First-principles data

formula, symmetry, method, result
wolframite-type ScTaO4, P2/c, "a search for hops corrected in HSE06 (with a learned potential, which alone relaxed some or all structures)", "Em (H_i, 3D, HSE06) 1.173 eV"
(001)-oriented tetragonal Hf2SiAsTe2 surface, P-4m2, r2SCAN+D4, surface energy γ 0.15 J m⁻²
monoclinic Zr8C4N3, C2/m, r2SCAN meta-GGA, bulk modulus K 221 GPa
orthorhombic ScRhSi, Pnma, r2SCAN+rVV10, density ρ 6.17 g cm⁻³; ΔE vs. competing phases -77 meV/atom; cohesion energy 6.12 eV per atom; D(EF) 0.34 per eV per atom